Calculated properties

Within DFT-r2SCAN, Ru2SiP [Pmc21] is found to have a bulk modulus K of 228 GPa. InPdY [P6̄2m, No. 189] was studied in DFT-r2SCAN, where its bulk modulus K equals 95 GPa.